Calculated properties

We ran HSE06 on r²SCAN geometries on an H atom (neighbours Ga at 1.55 Å (which has 3 O), Zn at 1.89 Å (4 O); nearest O at 2.47 and 2.64 Å) at interstitial H (charge -1; as H on metal; nearest metals Ga at 1.6 Å, Zn at 1.9 Å, Zn at 3.1 Å, In at 3.2 Å and In at 3.3 Å) in amorphous In-Ga-Zn oxide (In:Ga:Zn = 2:1:3) (remark: such values missed their lab check, which had only other elements; a learned potential made the glass; usually not the lowest form at this charge; includes a lasting rearrangement of the glass) and found that its ²H C_Q is 0.095 MHz and its asymmetry parameter η of the electric field gradient tensor is 0.08.
When an H atom (neighbours Zn at 1.60 Å (which has 3 O), Zn at 1.91 Å (5 O); nearest O at 2.60 and 2.63 Å) at interstitial H (charge -1; as H on metal; nearest metals Zn at 1.6 Å, Zn at 1.9 Å, Ga at 2.5 Å, Zn at 2.6 Å and Ga at 3.0 Å) in amorphous multicomponent oxide with In, Ga and Zn cations in a mole ratio of 1:1:2 is calculated with HSE06 on r²SCAN geometries (remark: such values missed their lab check, which had only other elements; a learned potential made the glass; usually not the lowest form at this charge), the ²H C_Q is 0.059 MHz and the asymmetry parameter η of the electric field gradient tensor is 0.40.
When an H atom (neighbours Ga at 1.59 Å (which has 4 O); nearest O at 2.40 and 2.61 Å) at an O vacancy holding one H (charge -1; as H on metal; the missing O was bonded to 3 Ga; nearest metals Ga at 1.4 Å, Ga at 1.5 Å, Ga at 2.6 Å, Ga at 2.8 Å and Ga at 3.4 Å) in amorphous form of Ga2O3 is calculated with r²SCAN (remark: such values missed their lab check, which had only other elements; a learned potential made the glass; the structure isn't a minimum in HSE06; metals trap two of the electrons), the ²H C_Q is 0.066 MHz and the asymmetry parameter η of the electric field gradient tensor is 0.06.
When an H atom (of a hydroxyl; nearest O at 0.977 and 2.06 Å; its O has Zn at 2.10 Å (which has 5 O), In at 2.16 Å (6 O), In at 2.23 Å (5 O)) at interstitial H (charge +1; as a hydroxyl; nearest metals Zn at 2.4 Å, Zn at 2.5 Å, Zn at 2.5 Å, In at 2.6 Å and In at 2.7 Å) in amorphous multicomponent oxide with In, Ga and Zn cations in a mole ratio of 5:1:3 is calculated with HSE06 on r²SCAN geometries (remark: such values missed their lab check, which had only other elements; a learned potential made the glass; the structure isn't a minimum in HSE06; includes a lasting rearrangement of the glass), the ²H C_Q is 0.263 MHz and the asymmetry parameter η of the electric field gradient tensor is 0.02.
We ran HSE06 on r²SCAN geometries on an H atom (of a hydroxyl; nearest O at 0.995 and 1.75 Å; its O has In at 2.17 Å (which has 5 O), In at 2.25 Å (6 O), In at 2.28 Å (6 O)) at interstitial H (charge -1; as a hydroxyl; nearest metals In at 2.6 Å, In at 2.6 Å, In at 2.7 Å, Zn at 2.9 Å and In at 2.9 Å) in amorphous InZnO_x (In/Zn = 5/1) (remark: such values missed their lab check, which had only other elements; a learned potential made the glass; it may ionize in a larger cell; metals trap two of the electrons, and in HSE06 such forms are almost never as stable as charge +1; includes a lasting rearrangement of the glass) and found that its ²H C_Q is 0.208 MHz and its asymmetry parameter η of the electric field gradient tensor is 0.04.
We ran HSE06 on r²SCAN geometries on an H atom (of a hydroxyl; nearest O at 1.005 and 1.58 Å; its O has Zn at 1.90 Å (which has 4 O), Zn at 1.95 Å (4 O), Ga at 2.26 Å (5 O)) at interstitial H (charge +1; as a hydroxyl; nearest metals Ga at 2.3 Å, Zn at 2.4 Å, Zn at 2.4 Å, Ga at 2.7 Å and Ga at 3.0 Å) in amorphous multicomponent oxide with In, Ga and Zn cations in a mole ratio of 1:4:1 (remark: such values missed their lab check, which had only other elements; a learned potential made the glass) and found that its ²H C_Q is 0.178 MHz and its asymmetry parameter η of the electric field gradient tensor is 0.05.
When an H atom (neighbours Ga at 1.58 Å (which has 4 O); nearest O at 2.49 and 2.52 Å; H at 2.03 Å) at an O vacancy holding two H (charge 0; as two H on metals; the missing O was bonded to 1 In, 2 Ga and 1 Zn; nearest metals Ga at 2.0 Å, Ga at 2.2 Å, In at 2.3 Å, Zn at 2.8 Å and Ga at 3.4 Å) in amorphous In-Ga-Zn oxide (In:Ga:Zn = 2:3:1) is calculated with LAK on r²SCAN geometries (remark: such values missed their lab check, which had only other elements; a learned potential made the glass), the ²H C_Q is 0.076 MHz and the asymmetry parameter η of the electric field gradient tensor is 0.04.
When an H atom (neighbours Zn at 1.59 Å (which has 3 O), Zn at 1.79 Å (4 O); nearest O at 2.40 and 2.75 Å) at interstitial H (charge -1; as H on metal; nearest metals Zn at 1.6 Å, Zn at 1.8 Å, Ga at 3.1 Å, Ga at 3.1 Å and Zn at 3.3 Å) in amorphous GaZnO_x (Ga/Zn = 1/1) is calculated with r²SCAN (remark: such values missed their lab check, which had only other elements; a learned potential made the glass; usually not the lowest form at this charge), the ²H C_Q is 0.062 MHz and the asymmetry parameter η of the electric field gradient tensor is 0.47.
We ran LAK on r²SCAN geometries on an H atom (of a hydroxyl; nearest O at 1.028 and 1.46 Å; its O has Ga at 1.87 Å (which has 4 O), In at 2.18 Å (6 O)) at interstitial H (charge +1; as a hydroxyl; nearest metals Ga at 2.3 Å, Zn at 2.5 Å, Ga at 2.7 Å, In at 2.7 Å and Ga at 3.0 Å) in amorphous multicomponent oxide with In, Ga and Zn cations in a mole ratio of 3:2:1 (remark: such values missed their lab check, which had only other elements; a learned potential made the glass) and found that its ²H C_Q is 0.131 MHz and its asymmetry parameter η of the electric field gradient tensor is 0.16.
When an H atom (of a hydroxyl; nearest O at 1.018 and 1.58 Å; its O has In at 2.13 Å (which has 5 O), Zn at 2.25 Å (4 O), In at 2.28 Å (6 O)) at interstitial H (charge +1; as a hydroxyl; nearest metals In at 2.5 Å, In at 2.6 Å, Zn at 2.7 Å, In at 2.8 Å and Zn at 2.9 Å) in amorphous In-Zn oxide (In:Zn = 2:1) is calculated with r²SCAN (remark: such values missed their lab check, which had only other elements; a learned potential made the glass), the ²H C_Q is 0.152 MHz and the asymmetry parameter η of the electric field gradient tensor is 0.11.
When an H atom (of a hydroxyl; nearest O at 1.073 and 1.34 Å; its O has Zn at 1.91 Å (which has 4 O), In at 2.16 Å (5 O), In at 2.17 Å (6 O)) at interstitial H (charge +1; as a hydroxyl; nearest metals Zn at 2.4 Å, Zn at 2.5 Å, In at 2.6 Å, In at 2.7 Å and In at 2.7 Å) in amorphous InZnO_x (In/Zn = 1/3) is calculated with r²SCAN (remark: such values missed their lab check, which had only other elements; a learned potential made the glass), the ²H C_Q is 0.078 MHz and the asymmetry parameter η of the electric field gradient tensor is 0.12.
When an H atom (neighbours Ga at 1.67 Å (which has 4 O), Ga at 1.82 Å (4 O); nearest O at 2.35 and 2.46 Å) at an O vacancy with two H 3.9 and 4.1 Å away (charge 0; as two H on metals; the missing O was bonded to 3 Ga; the metals nearest to the vacant site are Ga at 2.1 Å, Ga at 2.1 Å, Ga at 2.8 Å, Ga at 2.9 Å and Ga at 2.9 Å) in amorphous In-Ga oxide (In:Ga = 1:5) is calculated with HSE06 on r²SCAN geometries (remark: such values missed their lab check, which had only other elements; a learned potential made the glass; includes a lasting rearrangement of the glass), the ²H C_Q is 0.051 MHz and the asymmetry parameter η of the electric field gradient tensor is 0.70.
When an H atom (of a hydroxyl; nearest O at 0.975 and 1.93 Å; its O has Ga at 1.91 Å (which has 5 O), Zn at 1.94 Å (4 O)) at interstitial H (charge +1; as a hydroxyl; nearest metals Zn at 2.3 Å, Ga at 2.4 Å, Ga at 2.9 Å, Zn at 3.0 Å and Ga at 3.1 Å) in amorphous GaZnO_x (Ga/Zn = 2/1) is calculated with r²SCAN (remark: such values missed their lab check, which had only other elements; a learned potential made the glass; includes a lasting rearrangement of the glass), the ²H C_Q is 0.262 MHz and the asymmetry parameter η of the electric field gradient tensor is 0.11.
We ran HSE06 on r²SCAN geometries on an H atom (neighbours In at 1.93 Å (which has 5 O), In at 2.08 Å (5 O); nearest O at 2.81 and 2.84 Å) at an O vacancy holding one H (charge +1; as H on metal; the missing O was bonded to 4 In; nearest metals In at 2.1 Å, In at 2.2 Å, In at 2.3 Å, In at 2.8 Å and In at 3.8 Å) in amorphous multicomponent oxide with In, Ga and Zn cations in a mole ratio of 4:1:1 (remark: such values missed their lab check, which had only other elements; a learned potential made the glass) and found that its ²H C_Q is 0.050 MHz and its asymmetry parameter η of the electric field gradient tensor is 0.14.
We ran HSE06 on r²SCAN geometries on an H atom (neighbours Zn at 1.63 Å (which has 3 O), Zn at 1.68 Å (3 O); nearest O at 2.56 and 2.61 Å) at an O vacancy holding two H (charge 0; as two H on metals; the missing O was bonded to 1 Ga and 3 Zn; nearest metals Ga at 1.6 Å, Zn at 2.1 Å, Zn at 2.2 Å, Zn at 3.0 Å and Zn at 3.5 Å) in amorphous Ga-Zn oxide (Ga:Zn = 1:5) (remark: such values missed their lab check, which had only other elements; a learned potential made the glass; includes a lasting rearrangement of the glass) and found that its ²H C_Q is 0.053 MHz and its asymmetry parameter η of the electric field gradient tensor is 0.76.
We ran LAK on r²SCAN geometries on an H atom (of a hydroxyl; nearest O at 0.983 and 1.90 Å; its O has Ga at 1.94 Å (which has 5 O), In at 2.26 Å (4 O), In at 2.50 Å (6 O)) at interstitial H (charge -1; as a hydroxyl; nearest metals Ga at 2.5 Å, In at 2.7 Å, In at 2.8 Å, In at 3.0 Å and In at 3.1 Å) in amorphous In-Ga oxide (In:Ga = 2:1) (remark: such values missed their lab check, which had only other elements; a learned potential made the glass; it may ionize in a larger cell; metals trap two of the electrons, and in HSE06 such forms are almost never as stable as charge +1; includes a lasting rearrangement of the glass) and found that its ²H C_Q is 0.237 MHz and its asymmetry parameter η of the electric field gradient tensor is 0.02.